Computed values

With PBEsol on HSE06 geometries, we obtain for a complex of gallium at the zirconium position and the fluorine interstitial in monoclinic ZrO2 (charge -1, spin 1/2, about C1 symmetry, nucleus: Zr with 8 O at 2.05 to 2.36 Å, 2.22 Å from the atom with the most spin) (remark: this charge is never the stable one) a quadrupole coupling eQVzz/h of ⁹¹Zr of 23.2 MHz and a net spin on the atom (in its Voronoi cell) of -0.012 electrons.